An O atom (bonded to 3 Ga; 3.00 Å from the defect) at interstitial H (charge -1; as a hydroxyl; nearest metals Ga at 2.4 Å, Ga at 2.4 Å, Ga at 2.9 Å, Ga at 3.3 Å and Ga at 3.4 Å) in amorphous Ga2O3 was studied in r2SCAN meta-GGA (remark: such values missed their lab check; a learned potential made the glass; metals trap two of the electrons; includes a lasting rearrangement of the glass), where its ¹⁷O QCC (C_Q) equals 4.39 MHz and its EFG asymmetry parameter η equals 0.27. An O atom (bonded to 3 In and 1 Ga at 1.93 to 2.36 Å) in amorphous In-Ga oxide (In:Ga = 2:1) (defect-free, quenched sample 5) was studied in r2SCAN meta-GGA (remark: such values missed their lab check; a learned potential made the glass), where its ¹⁷O QCC (C_Q) equals -3.14 MHz and its EFG asymmetry parameter η equals 0.66. Within r2SCAN meta-GGA, an O atom (bonded to 4 In; 3.50 Å from the defect) at an O vacancy holding one H (charge -1; as H on metal; the missing O was bonded to 2 In and 1 Zn; nearest metals In at 1.4 Å, In at 2.0 Å, Zn at 3.1 Å, Zn at 3.2 Å and In at 3.7 Å) in non-crystalline In-Zn oxide of metal composition In:Zn = 2:1 (remark: such values missed their lab check; a learned potential made the glass; metals trap two of the electrons, and in HSE06 such forms are almost never as stable as charge +1; includes a lasting rearrangement of the glass) is found to have a ¹⁷O QCC (C_Q) of 0.92 MHz and an EFG asymmetry parameter η of 0.17. An O atom (bonded to 3 Ga; 3.83 Å from the defect) at an O vacancy holding two H (charge +2; as one H on metal and a hydroxyl; the missing O was bonded to 3 Ga; nearest metals Ga at 1.9 Å, Ga at 2.2 Å, Ga at 2.3 Å, In at 3.5 Å and Ga at 3.7 Å) in non-crystalline In-Ga oxide of metal composition In:Ga = 1:5 was studied in r2SCAN meta-GGA (remark: such values missed their lab check; a learned potential made the glass), where its ¹⁷O QCC (C_Q) equals 5.54 MHz and its EFG asymmetry parameter η equals 0.65. Within LAK on r²SCAN geometries, an O atom (bonded to 1 In and 2 Ga; to 2 In and 2 Ga without the defect; 2.87 Å from the defect) at an O vacancy with one H 6.8 Å away (charge +1; as H on metal; the missing O was bonded to 2 In, 1 Ga and 1 Zn; the metals nearest to the vacant site are Zn at 1.9 Å, In at 1.9 Å, Ga at 2.3 Å, In at 2.5 Å and In at 3.4 Å) in non-crystalline In–Ga–Zn oxide with [In]:[Ga]:[Zn] = 3:2:1 (remark: such values missed their lab check; a learned potential made the glass; includes a lasting rearrangement of the glass) is found to have a ¹⁷O QCC (C_Q) of 4.23 MHz. An O atom (bonded to 1 In, 1 Ga and 1 Zn; 2.78 Å from the defect) at an O vacancy holding two H (charge 0; as two H on metals; the missing O was bonded to 4 In; nearest metals In at 2.1 Å, In at 2.2 Å, In at 2.5 Å, In at 2.5 Å and Ga at 3.6 Å) in amorphous In-Ga-Zn oxide (In:Ga:Zn = 3:1:2) was studied in r2SCAN meta-GGA (remark: such values missed their lab check; a learned potential made the glass), where its ¹⁷O QCC (C_Q) equals 4.81 MHz and its EFG asymmetry parameter η equals 0.35. An O atom (bonded to 1 In and 3 Zn; 3.37 Å from the defect) at an O vacancy holding two H (charge 0; as two H on metals; the missing O was bonded to 2 In and 1 Zn; nearest metals Zn at 1.8 Å, In at 1.9 Å, In at 2.4 Å, In at 3.1 Å and Zn at 3.6 Å) in non-crystalline In-Zn oxide of metal composition In:Zn = 1:2 was studied in r2SCAN meta-GGA (remark: such values missed their lab check; a learned potential made the glass), where its ¹⁷O QCC (C_Q) equals 2.28 MHz and its EFG asymmetry parameter η equals 0.62. Within r2SCAN meta-GGA, an O atom (bonded to 2 In, 1 Ga and 1 Zn; 2.95 Å from the defect) at interstitial H (charge -1; as H on metal; nearest metals Zn at 1.6 Å, In at 2.0 Å, In at 2.7 Å, Ga at 3.1 Å and In at 3.4 Å) in amorphous In-Ga-Zn oxide (In:Ga:Zn = 3:1:1) (remark: such values missed their lab check; a learned potential made the glass; usually not the lowest form at this charge) is found to have a ¹⁷O QCC (C_Q) of 1.69 MHz and an EFG asymmetry parameter η of 0.84. Within HSE06 on r²SCAN geometries, an O atom (bonded to 1 In, 1 Ga and 2 Zn; 3.40 Å from the defect) at interstitial H (charge +1; as a hydroxyl; nearest metals Ga at 2.4 Å, Zn at 2.6 Å, Ga at 2.7 Å, Ga at 2.9 Å and Zn at 3.0 Å) in amorphous In-Ga-Zn oxide (In:Ga:Zn = 1:3:2) (remark: such values missed their lab check; a learned potential made the glass) is found to have a ¹⁷O QCC (C_Q) of -2.21 MHz. Within r2SCAN meta-GGA, an O atom (bonded to 1 In and 3 Zn; 3.97 Å from the defect) at interstitial H (charge +1; as a hydroxyl; nearest metals Zn at 2.5 Å, Ga at 2.5 Å, Zn at 2.5 Å, In at 2.7 Å and In at 2.7 Å) in non-crystalline In–Ga–Zn oxide with [In]:[Ga]:[Zn] = 2:1:2 (remark: such values missed their lab check; a learned potential made the glass; includes a lasting rearrangement of the glass) is found to have a ¹⁷O QCC (C_Q) of 3.21 MHz and an EFG asymmetry parameter η of 0.24. Within HSE06 on r²SCAN geometries, an O atom (bonded to 4 Zn; 3.56 Å from the defect) at interstitial H (charge +1; as a hydroxyl; nearest metals Zn at 2.3 Å, Zn at 2.4 Å, Zn at 2.5 Å, Zn at 2.8 Å and In at 3.3 Å) in non-crystalline In-Zn oxide of metal composition In:Zn = 1:3 (remark: such values missed their lab check; a learned potential made the glass; includes a lasting rearrangement of the glass) is found to have a ¹⁷O QCC (C_Q) of 1.76 MHz. Within LAK on r²SCAN geometries, an O atom (bonded to 1 In and 2 Ga; 3.72 Å from the defect) at interstitial H (charge +1; as a hydroxyl; nearest metals Ga at 2.3 Å, In at 2.6 Å, In at 2.6 Å, Ga at 2.7 Å and Ga at 2.7 Å) in amorphous In-Ga oxide (In:Ga = 1:2) (remark: such values missed their lab check; a learned potential made the glass) is found to have a ¹⁷O QCC (C_Q) of 4.14 MHz. An O atom (bonded to 2 Ga and 1 Zn; 3.45 Å from the defect) at interstitial H (charge -1; as a hydroxyl; nearest metals Ga at 2.3 Å, Zn at 2.4 Å, In at 3.0 Å, Ga at 3.1 Å and In at 3.1 Å) in non-crystalline In–Ga–Zn oxide with [In]:[Ga]:[Zn] = 1:1:2 was studied in LAK on r²SCAN geometries (remark: such values missed their lab check; a learned potential made the glass; it may ionize in a larger cell; metals trap two of the electrons, and in HSE06 such forms are almost never as stable as charge +1), where its ¹⁷O QCC (C_Q) equals 5.01 MHz. An O atom (bonded to 1 In and 2 Zn; 3.62 Å from the defect) at an O vacancy with one H 2.1 Å away (charge -1; as H on metal; the missing O was bonded to 1 Ga and 2 Zn; the metals nearest to the vacant site are Ga at 1.5 Å, Zn at 1.6 Å, Zn at 1.9 Å, Ga at 3.3 Å and Zn at 3.4 Å) in non-crystalline In–Ga–Zn oxide with [In]:[Ga]:[Zn] = 1:1:4 was studied in r2SCAN meta-GGA (remark: such values missed their lab check; a learned potential made the glass; it may ionize in a larger cell; metals trap two of the electrons, and in HSE06 such forms are almost never as stable as charge +1), where its ¹⁷O QCC (C_Q) equals 3.50 MHz and its EFG asymmetry parameter η equals 0.87. Within HSE06 on r²SCAN geometries, an O atom (bonded to 2 Ga and 1 Zn; 2.88 Å from the defect) at an O vacancy holding two H (charge 0; as two H on metals; the missing O was bonded to 2 Ga and 1 Zn; nearest metals Ga at 1.7 Å, Ga at 1.9 Å, Zn at 2.0 Å, Zn at 3.0 Å and Ga at 3.1 Å) in non-crystalline Ga-Zn oxide of metal composition Ga:Zn = 2:1 (remark: such values missed their lab check; a learned potential made the glass) is found to have a ¹⁷O QCC (C_Q) of 6.35 MHz. Within LAK on r²SCAN geometries, an O atom (bonded to 2 Ga and 1 Zn; 3.41 Å from the defect) at an O vacancy with one H 3.5 Å away (charge -1; as H on metal; the missing O was bonded to 3 In and 1 Zn; the metals nearest to the vacant site are Zn at 1.5 Å, Zn at 1.7 Å, Zn at 1.8 Å, Zn at 2.4 Å and Zn at 3.2 Å) in InGaZnO₄ with an amorphous structure (remark: such values missed their lab check; a learned potential made the glass; metals trap two of the electrons, and in HSE06 such forms are almost never as stable as charge +1; includes a lasting rearrangement of the glass) is found to have a ¹⁷O QCC (C_Q) of 3.39 MHz. Within HSE06 on r²SCAN geometries, an O atom (bonded to 3 Ga; 3.74 Å from the defect) at interstitial H (charge +1; as a hydroxyl; nearest metals Ga at 2.3 Å, Ga at 2.3 Å, Ga at 2.5 Å, Ga at 3.3 Å and Ga at 3.3 Å) in non-crystalline Ga-Zn oxide of metal composition Ga:Zn = 5:1 (remark: such values missed their lab check; a learned potential made the glass) is found to have a ¹⁷O QCC (C_Q) of 5.51 MHz. An O atom (bonded to 1 In and 2 Ga; 2.52 Å from the defect) at an O vacancy (charge +2; the missing O was bonded to 1 In and 2 Ga; nearest metals Ga at 2.2 Å, Ga at 2.3 Å, In at 2.5 Å, Ga at 2.8 Å and Ga at 3.6 Å) in non-crystalline In-Ga oxide of metal composition In:Ga = 1:1 was studied in r2SCAN meta-GGA (remark: such values missed their lab check; a learned potential made the glass), where its ¹⁷O QCC (C_Q) equals 6.57 MHz and its EFG asymmetry parameter η equals 0.61. An O atom (bonded to 4 Zn; 2.07 Å from the defect) at interstitial H (charge +1; as a hydroxyl; nearest metals Zn at 2.4 Å, Zn at 2.5 Å, Zn at 2.5 Å, Zn at 2.6 Å and Zn at 2.6 Å) in non-crystalline In-Zn oxide of metal composition In:Zn = 1:5 was studied in r2SCAN meta-GGA (remark: such values missed their lab check; a learned potential made the glass; includes a lasting rearrangement of the glass), where its ¹⁷O QCC (C_Q) equals 2.72 MHz and its EFG asymmetry parameter η equals 0.20. Within HSE06 on r²SCAN geometries, an O atom (bonded to 1 Ga and 3 Zn at 1.87 to 2.12 Å) in non-crystalline Ga-Zn oxide of metal composition Ga:Zn = 1:2 (undefected host, quenched structure no. 4) (remark: such values missed their lab check; a learned potential made the glass; the sign means little, as η is near 1) is found to have a ¹⁷O QCC (C_Q) of 5.46 MHz. An O atom (bonded to 3 In; 2.71 Å from the defect) at an O vacancy (charge 0; the missing O was bonded to 4 In; nearest metals In at 2.0 Å, In at 2.2 Å, In at 2.5 Å, In at 2.5 Å and In at 3.4 Å) in amorphous In2O3 was studied in r2SCAN meta-GGA (remark: such values missed their lab check; a learned potential made the glass; it may ionize in a larger cell), where its ¹⁷O QCC (C_Q) equals 4.59 MHz and its EFG asymmetry parameter η equals 0.46. An O atom (bonded to 2 Ga and 1 Zn; 3.84 Å from the defect) at interstitial H (charge -1; as a hydroxyl; nearest metals Zn at 2.5 Å, Zn at 2.5 Å, Zn at 3.3 Å, Zn at 3.4 Å and Zn at 3.6 Å) in non-crystalline Ga-Zn oxide of metal composition Ga:Zn = 1:5 was studied in LAK on r²SCAN geometries (remark: such values missed their lab check; a learned potential made the glass; it may ionize in a larger cell; metals trap two of the electrons, and in HSE06 such forms are almost never as stable as charge +1), where its ¹⁷O QCC (C_Q) equals 4.19 MHz. An O atom (bonded to 3 In; 3.15 Å from the defect) at an O vacancy (charge +2; the missing O was bonded to 4 In; nearest metals In at 2.0 Å, In at 2.6 Å, In at 2.6 Å, In at 2.7 Å and In at 3.6 Å) in non-crystalline In–Ga–Zn oxide with [In]:[Ga]:[Zn] = 4:1:1 was studied in HSE06 on r²SCAN geometries (remark: such values missed their lab check; a learned potential made the glass; includes a lasting rearrangement of the glass), where its ¹⁷O QCC (C_Q) equals 5.48 MHz. Within r2SCAN meta-GGA, an O atom (bonded to 1 In and 2 Zn; to 1 In and 3 Zn without the defect; 3.16 Å from the defect) at an O vacancy holding one H (charge -1; as H on metal; the missing O was bonded to 3 In and 1 Zn; nearest metals In at 2.0 Å, In at 2.1 Å, Zn at 2.4 Å, Zn at 3.2 Å and Zn at 3.2 Å) in amorphous In-Ga-Zn oxide (In:Ga:Zn = 2:1:3) (remark: such values missed their lab check; a learned potential made the glass; it may ionize in a larger cell; metals trap two of the electrons, and in HSE06 such forms are almost never as stable as charge +1; includes a lasting rearrangement of the glass) is found to have a ¹⁷O QCC (C_Q) of 2.01 MHz and an EFG asymmetry parameter η of 0.74.